DFT results

## Ag3CoY4 (P4/mmm)
DFT-r2SCAN results
V_zz(Co): 0.44 ×10²¹ V/m²
Co quadrupolar asymmetry parameter η_Q: 0.00
abs(C_Q) for Co: 4.47 MHz
position of the highest-frequency peak in the cobalt NQR spectrum: 0.957 MHz